Simulation summary

| crystal | symmetry | case | theory | ρλ along the c-axis [10⁻¹⁶ Ω m²] |
|---|---|---|---|---|
| BaAuZn2Sn | I4mm | - | DFT-r2SCAN | 18.55 |
| ScSbTe | P4/nmm | on the lattice of ScSbSe | DFT-PBEsol | 46.93 |